Simulation summary

At the DFT (PBEsol) level, rhombohedral Ga2CS (#160) shows a lowest optical phonon at the zone centre (negative if imaginary) of 100.7 cm⁻¹. According to DFT (r2SCAN), tetragonal ordered Sc0.8Al0.2N (#139) has a lowest optical phonon at the zone centre (negative if imaginary) of -125.1 cm⁻¹. At the SevenNet-l3i5 (machine-learned potential) level, tetragonal SrTi2HfO6 (#123) shows a lowest optical phonon at the zone centre (negative if imaginary) of -235.8 cm⁻¹. According to DFT (PBE), orthorhombic Ga2AlNP2 (#44) (under an applied pressure of 10 GPa) has a lowest optical phonon at the zone centre (negative if imaginary) of 81.98 cm⁻¹. According to DFT (PBE), trigonal ordered Cd0.5Hg0.5Se (#156) (ε_[1-100] = +0.75%, uniaxial) has a lowest optical phonon at the zone centre (negative if imaginary) of 27.92 cm⁻¹. According to PET-OMat-S (machine-learned potential), LaYO3 (P3m1) (at 10 GPa) has a lowest optical phonon at the zone centre (negative if imaginary) of 129.0 cm⁻¹. According to EAM (force field), tetragonal MoPt (#123) has a lowest optical phonon at the zone centre (negative if imaginary) of 101.4 cm⁻¹. At the MACE-MPA-0 (machine-learned potential) level, tetragonal Cs2LiInI6 (#123) (remark: doubtful: it relaxed to a cell whose proportions differ from the given one's by over 8%) shows a lowest optical phonon at the zone centre (negative if imaginary) of -29.75 cm⁻¹. According to MACE-MPA-0 (machine-learned potential), PbSi3C4 (P3m1) has a lowest optical phonon at the zone centre (negative if imaginary) of 91.48 cm⁻¹. According to DFT (PBE), a sheet of CrCl3 has a lowest optical phonon at the zone centre (negative if imaginary) of 106.9 cm⁻¹. At the DFT (PBEsol) level, AgYS2 (R-3m) shows a lowest optical phonon at the zone centre (negative if imaginary) of 43.12 cm⁻¹, a mean electronic relative permittivity of 8.355, a long-wavelength refractive index (mean over directions) of 2.890 and a birefringence (extraordinary less ordinary index) of -0.184. According to DFT-LDA, trigonal Cd3SeTe2 (#156) (ε_[0001] = -3.6%, uniaxial) has a lowest optical phonon at the zone centre (negative if imaginary) of 26.27 cm⁻¹. According to DFT-LDA, TiVSi2 (Pmm2) has a lowest optical phonon at the zone centre (negative if imaginary) of 109.6 cm⁻¹. At the MACE-MPA-0 (machine-learned potential) level, RuRhNiAl3 (P4mm) shows a lowest optical phonon at the zone centre (negative if imaginary) of 110.4 cm⁻¹. At the DFT (PBE) level, rhombohedral InScO3 (#161) (with the lattice vectors of InAlO3) shows a lowest optical phonon at the zone centre (negative if imaginary) of 149.1 cm⁻¹ and a mean electronic relative permittivity of 4.567. According to MACE-MPA-0 (machine-learned potential), hexagonal ThCu2 (#191) has a lowest optical phonon at the zone centre (negative if imaginary) of 110.0 cm⁻¹. According to DFT (PBEsol), monoclinic ordered Mg0.5Cd0.5Se0.25Te0.75 (#5) has a lowest optical phonon at the zone centre (negative if imaginary) of 41.40 cm⁻¹, a mean electronic relative permittivity of 6.740 and a long-wavelength refractive index (mean over directions) of 2.596. According to DFT (r2SCAN), famatinite-type Ga0.75Al0.25As has a lowest optical phonon at the zone centre (negative if imaginary) of 85.66 cm⁻¹. At the PET-MAD-S 1.6 (machine-learned potential) level, orthorhombic Cs2PtI3F3 (#42) shows a lowest optical phonon at the zone centre (negative if imaginary) of -29.82 cm⁻¹. At the PBEsol+D3 level, rhombohedral ordered Cd0.5Hg0.5S0.5Te0.5 (#160) (under an applied pressure of 1.5 GPa) shows a lowest optical phonon at the zone centre (negative if imaginary) of 17.71 cm⁻¹. According to PET-OMat-S (machine-learned potential), MgHgSeTe (P3m1) has a lowest optical phonon at the zone centre (negative if imaginary) of 32.96 cm⁻¹. At the SevenNet-l3i5 (machine-learned potential) level, hexagonal PbTiN2 (#187) shows a lowest optical phonon at the zone centre (negative if imaginary) of -354.4 cm⁻¹. According to PBE+D3(BJ), trigonal ordered W0.5Mo0.5S1.5Se0.5 (#156) has a lowest optical phonon at the zone centre (negative if imaginary) of 33.19 cm⁻¹. According to DFT-LDA, tetragonal CsO2 (I4/mmm) has a lowest optical phonon at the zone centre (negative if imaginary) of 154.5 cm⁻¹.